Computed values

| Crystal | Symmetry | System | Functional | Computed band gap [eV] | expt. |
|---|---|---|---|---|---|
| monoclinic Mg3AlScO6 | Cm, #8 | - | DFT-PBE | 2.9 | - |
| (10-10)-oriented wurtzite aluminium nitride surface | P63mc, #186 | 16.2 Å thick | HSE06@PBE | 4.0 | bulk AlN (wurtzite, P63mc): band gap = 6.2 eV (298 K) |
| (100)-oriented monoclinic FeCo4 surface | C2/m, #12 | 7.1 Å thick | DFT-PBEsol | 0.0 | - |
| triclinic TlAlBr4 | P-1, #2 | - | B3LYP | 3.8 | - |
| (11-20)-oriented trigonal ordered Mg0.5Cd0.5Se surface | P3m1, #156 | 6.5 Å thick | AM05 | 2.4 | - |
| tetragonal Zr3InCN3 | P4/mmm, #123 | - | WC | 0.0 | - |
| monoclinic ordered Ga0.5Al0.5Sb | Cm, #8 | - | r²SCAN+rVV10 | 0.0 | - |
| cubic Li2AgAl | F-43m, #216 | - | PBE+D4 | 0.0 | - |
| HfTaPtSe6 | Cm | - | r²SCAN+rVV10 | 0.0 | - |
| HCdOCl | P63mc | (11-20) surface, 3.7 Å film | HSE06@PBE | 5.1 | - |
| Ba2ZrHfO6 | P4/mmm | - | PBE0@PBE | 5.8 | - |
| (110)-oriented zincblende gallium monophosphide surface | - | 9.7 Å thick | DFT-HSE06 | 1.7 | bulk GaP (F-43m): band gap = 2.24 eV (300 K) |
| rhombohedral InGaSSe | R3m, #160 | 2D form, 3-layer slab | PBE+D3(BJ) | 0.8 | - |
| monoclinic ordered SnSe0.5Te0.5 | C2/m, #12 | - | r²SCAN+rVV10 | 0.3 | - |
| (010)-oriented orthorhombic ordered CdS0.5Se0.5 surface | Pmc21, #26 | 21.9 Å thick | HSE06@PBE | 1.8 | - |
| cadmium monosulfide | - | thin film exposing the (11-20) face, roughly 8 Å in thickness, outermost S sites occupied by Se | HSE03 | 2.5 | - |